At the r²SCAN-D4//PBE0-D3(BJ) level, the gas-phase reaction Ir(iPr-amd)(cod) → Ir(iPr-amd) + cod (cod: 1,5-cyclooctadiene, iPr-amd: N,N'-diisopropylacetamidinato) (remark: not checked against measurements) shows a bond dissociation enthalpy at 298 K of 482.6 kJ/mol.
At the HSE06 level, substitutional manganese on the silicon site (Mn_Si) in β-Si3N4 (charge -2, spin 5/2, about Cs symmetry, nucleus: N with 2 Si at 1.65 Å and 1 Mn at 1.98 Å, 1.98 Å from the atom with the most spin) shows an isotropic ¹⁴N hyperfine coupling a of 0.95 MHz, an axial ¹⁴N hyperfine coupling b (A∥ = a + 2b) of 0.35 MHz, a quadrupole coupling eQVzz/h of ¹⁴N of 1.46 MHz, a field-gradient asymmetry η of 0.87, a net spin on the atom (in its Voronoi cell) of 0.080 electrons and a net s spin on the atom (in its PAW sphere) of 0.001 electrons.
According to scalar-relativistic ωB97M-V, a pair of neutral C and Mo atoms in vacuum (lowest-lying state found, classical elastic scattering, repulsive part of the interaction, vs. relative kinetic energy) (remark: not checked against measurements) has a momentum-transfer cross section (at 100 eV) of 2.39 Å², a momentum-transfer cross section (at 300 eV) of 1.44 Å², a momentum-transfer cross section (at 1000 eV) of 0.678 Å² and a momentum-transfer cross section (at 3000 eV) of 0.297 Å².
At the r²SCAN+rVV10 level, EtOH adsorbed on hydroxylated monoclinic HfO2(-111), with 2.3 terminal OH and 2.3 bridging OH per nm² (coverage 0.76 per nm², intact) shows a deformation energy of the surface of 0.28 eV, a deformation energy of the adsorbate of 0.07 eV, an interaction energy of the deformed adsorbate and surface of -1.84 eV and a nonlocal dispersion term of the adsorption energy of -0.27 eV.
At the transition-state theory with Eckart tunneling on PW6B95-D3(BJ)//ωB97X-D3(BJ) (ωB97X-V for some structures) level, the oxidative addition reaction W(CO)5 + Si2H6 → W(SiH3)2(CO)5 in the gas phase (remark: the same calculation in ωB97M-V missed its lab check on rates; overstated, as the saddle lies below the reactants; may be far slower at low pressure) shows a log10 of the rate constant in cm³ molecule⁻¹ s⁻¹ (100 °C, high-pressure limit) of -10.8, a log10 of the rate constant in cm³ molecule⁻¹ s⁻¹ (200 °C, high-pressure limit) of -11.5, a log10 of the rate constant in cm³ molecule⁻¹ s⁻¹ (300 °C, high-pressure limit) of -11.9 and a log10 of the rate constant in cm³ molecule⁻¹ s⁻¹ (400 °C, high-pressure limit) of -12.2.
At the ωB97X-D3(BJ) level, gaseous AlBrI2⁻ (doublet, anion of: bromodiiodoaluminium) shows a zero-point energy of 0.074 eV.
According to r²SCAN, tetragonal (P42/nmc) ZrO2 with Al on 6.25% of the cation sites and compensating vacancies on 1.56% of the O sites (clamped to the polar phase's (111) plane at 0% biaxial strain, in its own lowest orientation, one quasi-random Zr30Al2O63 cell) (remark: not checked against measurements) has a shortest edge of the pseudocubic cell of 5.082 Å, a middle edge of the pseudocubic cell of 5.090 Å and a longest edge of the pseudocubic cell of 5.244 Å.
At the r²SCAN level, Sb on C's site in B4C (Cm) (on the 2a site with 6 B neighbours at a mean 1.74 Å) shows a Bader charge of the Sb atom (defect charge +1) of 0.40 e and a Bader charge of the Sb atom (defect charge -1) of 0.61 e.
At the r²SCAN level, a Zn atom (bonded to 4 O; 2.66 Å from the defect) at interstitial H (charge -1; as H on metal; nearest metals In at 1.7 Å, Zn at 2.7 Å, In at 2.7 Å, Zn at 3.9 Å and Ga at 3.9 Å) in a-InGaZnO4 at a low density of 5.53 g/cm³ (remark: such values missed their lab check; a learned potential made the glass; usually not the lowest form at this charge; includes a lasting rearrangement of the glass) shows a quadrupole coupling C_Q of ⁶⁷Zn of 32.8 MHz and a field-gradient asymmetry η of 0.56.
At the optB88-vdW//rev-vdW-DF2 level, the reaction Ru(acac)* + H* → Ru* + Hacac* on Ru(0001) (Hacac: acetylacetone (enol), acac: acetylacetonate) (remark: this method puts whole depositions too far uphill) shows a reaction energy (each species adsorbed separately) of 0.48 eV.
At the PBEsol + a Boltzmann size-effect model level, D023 Al3Zr (I4/mmm) (orientation-averaged, single crystal, totally diffuse boundaries (p = 0), ZrAl3-type D0₂₃) (remark: not checked against measurements; its bulk resistivity comes from a calculation that missed its lab check) shows a thin-film resistivity at 295 K (5 nm thick) of 30.0 μΩ cm, a thin-film resistivity at 295 K (10 nm thick) of 21.0 μΩ cm, a thin-film resistivity at 295 K (20 nm thick) of 15.9 μΩ cm and a thin-film resistivity at 295 K (50 nm thick) of 12.7 μΩ cm.
At the r²SCAN+rVV10 on rescaled rev-vdW-DF2 geometries level, W substituting for one Ir atom at a depth of 2.2 Å in Ir(111) (remark: the same calculation in rev-vdW-DF2 missed its lab check on pure metals) shows a substitution energy (W taken from solid W, Ir returned to solid Ir) of -1.84 eV and a segregation energy (from the like site 4.4 Å deep, negative if this site is favored) of -0.54 eV.